Q: What does DFT (PBEsol) give for Zn<sub>4</sub>CdSSe<sub>4</sub> [I-4m2] (remark: doubtful)?
A: The low-frequency dielectric constant is 10.4.

Q: What does SevenNet-0 (machine-learned potential) give for Mg<sub>2</sub>CaP<sub>2</sub>O<sub>8</sub> [R-3]?
A: The lowest optical phonon frequency at Γ (imaginary shown as negative) is -93.56 cm-1.